According to rev-vdW-DF2, the reaction Mo(CH2CHCH2)Cp(CO)2* → MoCp(CO)2* + CH2CHCH2* on Mo(111) has a transition-state Mo–C bond length for the bond being broken of 2.65 Å, a transition-state imaginary-mode wavenumber with immobile slab atoms, sign dropped of 78 cm^-1, a transition-state net Bader charge of the adsorbate of -2.31 e and a zero-point energy contribution to the forward activation barrier of -0.03 eV.
At the rev-vdW-DF2 level, the reaction Mo(CO)2* → Mo(CO)* + CO* on Mo/N-terminated β-Mo2N(001) (remark: the saddle has no imaginary mode on a rigid slab) shows a transition-state Mo–C bond length for the bond being broken of 3.00 Å, a transition-state net Bader charge of the adsorbate of -1.33 e and a zero-point energy contribution to the forward activation barrier of 0.00 eV.
At the rev-vdW-DF2 level, the decomposition of surface-bound Mo(CO)₆ to surface-bound Mo(CO)₅ and CO on silicon-terminated Mo₃Si(110) shows a transition-state Mo–C bond length for the bond being broken of 2.46 Å, a transition-state imaginary-mode wavenumber with immobile slab atoms, sign dropped of 169 cm^-1, a transition-state net Bader charge of the adsorbate of -0.79 e and a zero-point energy contribution to the forward activation barrier of -0.08 eV.